dhcp Al (space group P63/mmc), neutral Al vacancy (site 2 of 2), 36-atom cell, from the pure elements / DFT (PBEsol) / formation energy: 0.8 eV
Ag2In6Sn (space group Cm), neutral Sn-on-In antisite (site 6 of 6), 27-atom cell, from the pure elements / DFT-LDA (remark: doubtful: it includes the strain energy of another functional's geometry) / formation energy: 0.1 eV
ScCu9Al2 (space group C2/m), neutral Al vacancy, 36-atom cell, from the pure elements / DFT-LDA (remark: doubtful: it includes the strain energy of another functional's geometry) / formation energy: 2.1 eV
InN3ScY (space group C2), neutral Sc antisite on the Y site (Sc_Y) (site 2 of 2), 48-atom simulation cell, with respect to the elemental phases / DFT-LDA (remark: doubtful: it includes the strain energy of another functional's geometry) / formation energy: -0.1 eV
Al2C3Ti4W (space group R3m), neutral W antisite on the Ti site (W_Ti) (site 3 of 4), 40-atom simulation cell, with respect to the elemental phases / DFT (PBEsol) / formation energy: 0.8 eV
Hg2SeTe (space group R3m), neutral Se interstitial, 32-atom cell, from the pure elements / DFT-LDA (remark: doubtful: it includes the strain energy of another functional's geometry) / formation energy: 1.4 eV
CsKMg2Sb2 (space group P4mm), neutral missing Cs atom (v_Cs), 24-atom simulation cell, with respect to the elemental phases / LAK (remark: doubtful: it includes the strain energy of another functional's geometry) / formation energy: 1.9 eV
As5Ga6P (space group P-4m2), neutral P antisite on the As site (P_As) (site 2 of 3), 24-atom simulation cell, with respect to the elemental phases / DFT-LDA (remark: doubtful: it includes the strain energy of another functional's geometry) / formation energy: -0.1 eV